Calculated properties

Formula  Symmetry  Theory  Density of states within about 0.4 eV of the Fermi level [states/eV per atom]
Rh3Cu4  I4/mmm  r2SCAN  0.945